Computed values

Task: estimate the DFT-r2SCAN result for Cr₃Pt₁₂Al (space group P4/mmm, no. 123).
Answer: nearest neighbours (Cr–Pt) 2.74 Å, nearest neighbours (Pt–Al) 2.74 Å and nearest neighbours (Pt–Pt) 2.74 Å

Q: What does DFT-r2SCAN give for Zr₄CoGa₃ (space group Pmm2, no. 25)?
A: The nearest neighbours (Ga–Ga) is 2.52 Å, the nearest neighbours (Co–Ga) is 2.55 Å, the nearest neighbours (Zr–Co) is 2.64 Å and the nearest neighbours (Zr–Ga) is 2.79 Å.

Q: What does DFT-r2SCAN give for Ba₆Ir₅O₁₆ (space group Cmce, no. 64)?
A: The nearest neighbours (Ir–O) is 1.96 Å and the nearest neighbours (Ba–O) is 2.59 Å.

Q: What does DFT-r2SCAN give for BaEu₂ZnO₅ (space group Pnma, no. 62)?
A: The nearest neighbours (Zn–O) is 1.98 Å, the nearest neighbours (Eu–O) is 2.33 Å and the nearest neighbours (Ba–O) is 2.67 Å.

Task: estimate the r²SCAN+rVV10 result for PaSn₄S₇ (space group Cm, no. 8).
Answer: nearest neighbours (Sn–S) 2.56 Å and nearest neighbours (Pa–S) 2.62 Å

Task: estimate the DFT-r2SCAN result for Ta₂V₃W₆ (space group C2/m, no. 12).
Answer: nearest neighbours (V–W) 2.65 Å, nearest neighbours (W–W) 2.66 Å and nearest neighbours (Ta–V) 2.73 Å

Q: What does DFT-r2SCAN give for CaCo3Ge2 (space group P6/mmm)?
A: The nearest neighbours (Co–Ge) is 2.39 Å and the nearest neighbours (Ca–Ge) is 3.03 Å.

Q: What does r²SCAN+rVV10 give for TlBaBiBr₆ (space group P-31c, no. 163)?
A: The nearest neighbours (Bi–Br) is 2.87 Å, the nearest neighbours (Ba–Br) is 3.22 Å and the nearest neighbours (Tl–Br) is 3.27 Å.

Q: What does DFT-r2SCAN give for AgCuPtF₆ (space group P4₂nm, no. 102)?
A: The nearest neighbours (Pt–F) is 2.00 Å, the nearest neighbours (Cu–F) is 2.08 Å and the nearest neighbours (Ag–F) is 2.30 Å.

Q: What does DFT-r2SCAN give for SrCuNpSe₄ (space group P2₁/m, no. 11)?
A: The nearest neighbours (Cu–Se) is 2.36 Å, the nearest neighbours (Np–Se) is 2.87 Å and the nearest neighbours (Sr–Se) is 3.08 Å.

Q: What does DFT-r2SCAN give for LaHf₂Fe₉ (space group R-3m, no. 166)?
A: The nearest neighbours (Fe–Fe) is 2.44 Å, the nearest neighbours (Hf–Fe) is 2.88 Å and the nearest neighbours (La–Fe) is 2.91 Å.

Q: What does r²SCAN+U give for Cu2Fe3PdO8 (space group R-3m)?
A: The nearest neighbours (Cu–O) is 2.00 Å, the nearest neighbours (Fe–O) is 2.01 Å and the nearest neighbours (Pd–O) is 2.03 Å.